Computed values

amorphous Zn41In38Sn21 oxide | r²SCAN+rVV10 (remark: a learned potential made the glass; this method failed its lab check; its conductivities tend to be low) | Allen-Feldman thermal conductivity at 300 K 0.806 W/(m K) | thermal diffusivity at 300 K 0.309 mm²/s
glassy Zr-Ti-Bi-O (cation ratio Zr:Ti:Bi = 50:36:14) | r²SCAN+rVV10 (remark: a learned potential made the glass; this method failed its lab check; its conductivities tend to be low) | Allen-Feldman thermal conductivity at 300 K 0.950 W/(m K) | thermal diffusivity at 300 K 0.379 mm²/s
glassy Ta-Zr-Ti-O (cation ratio Ta:Zr:Ti = 43:38:19) | r²SCAN+rVV10 (remark: a learned potential made the glass; this method failed its lab check; its conductivities tend to be low) | Allen-Feldman thermal conductivity at 300 K 0.866 W/(m K) | thermal diffusivity at 300 K 0.353 mm²/s
glassy arsenic-antimony-selenium (35 at.% As, 31 at.% Sb and 34 at.% Se) | r²SCAN+rVV10 (remark: a learned potential made the glass; this method failed its lab check; its conductivities tend to be low) | Allen-Feldman thermal conductivity at 300 K 0.156 W/(m K) | thermal diffusivity at 300 K 0.113 mm²/s
glassy Ga-Si-W-O (cation ratio Ga:Si:W = 50:30:20) | r²SCAN+rVV10 (remark: a learned potential made the glass; this method failed its lab check; its conductivities tend to be low) | Allen-Feldman thermal conductivity at 300 K 0.558 W/(m K) | thermal diffusivity at 300 K 0.285 mm²/s
glassy germanium-tellurium-selenium (8 at.% Ge, 20 at.% Te and 72 at.% Se) | r²SCAN+rVV10 (remark: a learned potential made the glass; this method failed its lab check; its conductivities tend to be low) | Allen-Feldman thermal conductivity at 300 K 0.132 W/(m K) | thermal diffusivity at 300 K 0.106 mm²/s
glassy germanium-tellurium-sulfur (34 at.% Ge, 30 at.% Te and 36 at.% S) | r²SCAN+rVV10 (remark: a learned potential made the glass; this method failed its lab check; its conductivities tend to be low) | Allen-Feldman thermal conductivity at 300 K 0.149 W/(m K) | thermal diffusivity at 300 K 0.116 mm²/s
glassy indium-tellurium-selenium (17 at.% In, 75 at.% Te and 8 at.% Se) | r²SCAN+rVV10 (remark: a learned potential made the glass; this method failed its lab check; its conductivities tend to be low) | Allen-Feldman thermal conductivity at 300 K 0.136 W/(m K) | thermal diffusivity at 300 K 0.120 mm²/s
glassy Sb3Se7 | r²SCAN+rVV10 (remark: a learned potential made the glass; this method failed its lab check; its conductivities tend to be low) | Allen-Feldman thermal conductivity at 300 K 0.156 W/(m K) | thermal diffusivity at 300 K 0.118 mm²/s
glassy Ta-doped ZrO2 (19 cation % Ta) | r²SCAN+rVV10 (remark: a learned potential made the glass; this method failed its lab check; its conductivities tend to be low) | Allen-Feldman thermal conductivity at 300 K 0.992 W/(m K) | thermal diffusivity at 300 K 0.391 mm²/s
glassy Nb-Ti-O (cation ratio Nb:Ti = 57:43) | r²SCAN+rVV10 (remark: a learned potential made the glass; this method failed its lab check; its conductivities tend to be low) | Allen-Feldman thermal conductivity at 300 K 0.899 W/(m K) | thermal diffusivity at 300 K 0.395 mm²/s
glassy SiN (2.854 g/cm3) | r²SCAN+rVV10 (remark: a learned potential made the glass; this method failed its lab check; its conductivities tend to be low) | Allen-Feldman thermal conductivity at 300 K 1.26 W/(m K) | thermal diffusivity at 300 K 0.625 mm²/s
glassy Hf21.8Mg11.3Al10.5O28.2N28.2 | r²SCAN+rVV10 (remark: a learned potential made the glass; this method failed its lab check; its conductivities tend to be low) | Allen-Feldman thermal conductivity at 300 K 0.796 W/(m K) | thermal diffusivity at 300 K 0.328 mm²/s
glassy Bi-La-Hf-O (cation ratio Bi:La:Hf = 54:26:20) | r²SCAN+rVV10 (remark: a learned potential made the glass; this method failed its lab check; its conductivities tend to be low) | Allen-Feldman thermal conductivity at 300 K 0.557 W/(m K) | thermal diffusivity at 300 K 0.275 mm²/s
glassy Si-P-Al-O (cation ratio Si:P:Al = 71:15:14) | r²SCAN+rVV10 (remark: a learned potential made the glass; the cells have voids; this method failed its lab check; its conductivities tend to be low) | Allen-Feldman thermal conductivity at 300 K 0.920 W/(m K) | thermal diffusivity at 300 K 0.535 mm²/s
glassy Sn-Al-In-O (cation ratio Sn:Al:In = 49:40:11) | r²SCAN+rVV10 (remark: a learned potential made the glass; this method failed its lab check; its conductivities tend to be low) | Allen-Feldman thermal conductivity at 300 K 0.863 W/(m K) | thermal diffusivity at 300 K 0.345 mm²/s